DFT results

Crystal  System  Theory  Remark  ¹⁷O quadrupole coupling constant (C_Q) [MHz]  Electric-field-gradient (EFG) asymmetry η
amorphous InGaZnO4  O atom (bonded to 2 In and 2 Zn; 3.88 Å from the defect) at an O vacancy (charge +2; the missing O was bonded to 1 In, 1 Ga and 1 Zn; nearest metals Ga at 2.3 Å, In at 2.5 Å, Zn at 2.7 Å, Ga at 2.7 Å and Ga at 3.2 Å)  DFT (r2SCAN)  such values missed their lab check; a learned potential made the glass  -1.68  0.75